| Compound | Symmetry | Functional | Remark | Logarithmic volume derivative of the magnetic moment | Hydrostatic bulk modulus [GPa] |
|---|---|---|---|---|---|
| intermetallic V<sub>5</sub>MoRu<sub>4</sub> | P4/mmm | r2SCAN | - | 4.92 | 249 |
| nickel zirconium sulfide (NiZr<sub>3</sub>S<sub>6</sub>) | R-3 | r2SCAN | - | 2.09 | 67.9 |
| intermetallic Hf<sub>2</sub>TaFe<sub>3</sub> | P4/mmm | r2SCAN | - | 2.31 | 175 |
| intermetallic FeNi<sub>2</sub>Rh | P4/mmm | r2SCAN | - | 0.44 | 217 |
| scandium gallium oxide (Sc<sub>3</sub>GaO) | P6<sub>3</sub>/mmc | r2SCAN | - | 2.30 | 94.5 |
| intermetallic V<sub>5</sub>NiRu<sub>6</sub> | Immm | r2SCAN | - | 7.79 | 253 |
| intermetallic PrCr<sub>4</sub>Al<sub>8</sub> | I4/mmm | r2SCAN | 4f moments left out | 0.90 | 94.2 |
| V6MnRh | Amm2 | r2SCAN | - | 18.1 | 155 |